Calculated properties

Crystal, Symmetry, Case, Method, Remark, Work function [eV]
Ca3La4, -, "(101) film, about 11 Å thick ({771} on the underlying cubic axes), with Sr for the outermost Ca", hybrid DFT (HSE06), doubtful: this k-mesh is coarse for a metal, 2.79
WPd₄, -, "(001)-oriented slab, roughly 8 angstroms thick", MGGAC, -, 4.90
rock-salt GaTe(001), -, 8.7 Å thick, DFT (r2SCAN), -, 4.84
SrLaCo, Cmcm, "(100) surface, 3.9 Å film", DFT (r2SCAN), doubtful: a label or description may not fit the structure that was computed, 2.71
rhombohedral IrCu₃(112̄0), R3̄m, 5.2 Å thick, DFT-PBEsol, -, 4.77
NiBi3, Pnma, "(010) surface, 10.2 Å film", DFT (LDA), -, 4.40
tetragonal IrAu₂Zn₅(100), I4/mmm, 4.0 Å thick, r2SCAN+SOC, "doubtful: the cells may differ in a second way, such as a distortion that only some of them made, so their differences needn't come from the stated change", 4.38
trigonal NiTeS, P3m1, "two-dimensional crystal, 1 monolayer", MGGAC, doubtful, 4.68
orthorhombic BaPd₄B(001), Pnma, 11.9 Å thick, v2-sregTM, -, 3.01
rhombohedral RhPt₂Al₄(101̄1), R3̄m, 10.8 Å thick, hybrid DFT (HSE06), -, 3.99
Ti3Ru, Fm-3m, "(110) surface, 11.0 Å film", DFT (r2SCAN), -, 4.17
tetragonal ordered SrMg₀.₈Zn₀.₂(101), P4/mmm, 11.9 Å thick, DFT (r2SCAN), -, 2.87
hexagonal Mg₂Ni₃As(101̄0), P6₃/mmc, 4.3 Å thick, DFT (r2SCAN), -, 4.00
monoclinic CuP₄(010), P2₁/c, 7.3 Å thick, WC, -, 5.00
WPt5Zn4, P4/mmm, "(110) surface, 3.9 Å film", DFT-PBEsol, -, 4.94
Mg3La3Au2In, P-62m, "(10-10) surface, 13.1 Å film", MS-B86bl, -, 2.64
hexagonal ThIrAl(101̄0), P6̄2m, 18.5 Å thick, r2SCAN+D3(BJ), -, 2.86
orthorhombic YZr₅In₆(001), Immm, 13.4 Å thick, optPBE-vdW, -, 4.06
cubic MoCoSi(110), F4̄3m, 9.7 Å thick, DFT-PBEsol, -, 4.75
hexagonal CaYPt₄In₂(112̄0), P6̄m2, 9.1 Å thick, DFT (r2SCAN), -, 3.91
cubic Ba₂ZnIn(110), Fm3̄m, 11.6 Å thick, AM05, -, 1.37
cubic VMn₂Co(110), Fm3̄m, 8.0 Å thick, MS-PBEl, doubtful, 4.33
trigonal HfZrNbS₆, P312, "two-dimensional crystal, thickness of 2 layers", r2SCAN+D3(BJ), -, 5.47
tetragonal BaMgAg(100), I4/mmm, 9.4 Å thick, r2SCAN+SOC, -, 2.64
monoclinic SrCa₂Cu₉(100), C2/m, 8.4 Å thick, DFT-PBEsol, -, 3.38
VNiGa2, P4/mmm, "(110) surface, 3.8 Å film", DFT-PBEsol, -, 4.47
orthorhombic Ir₂Si(010), Pnma, 6.0 Å thick, DFT (r2SCAN), -, 5.12
Sc₃IrGa₂Al₃, -, "(101̄0)-oriented slab, about 12 Å thick, orientation given in the ordered crystal's axes, with indium in place of the outermost gallium", hybrid DFT (HSE06), -, 3.83
Y3Sb2Te, -, "(10-10) film, about 11 Å thick ({211} on the underlying cubic axes), with Lu for the outermost Y", DFT (r2SCAN), -, 4.19
hexagonal TaRh₃(0001), P6₃/mmc, 4.4 Å thick, DFT (r2SCAN), -, 4.86
RuIrCo3, -, "(010) film, about 7 Å thick (on the ordered crystal's own axes), with Mn for the outermost Co", DFT (r2SCAN), doubtful, 4.32
η-TiNi₃(0001), -, 14.4 Å thick, DFT (LDA), doubtful, 5.16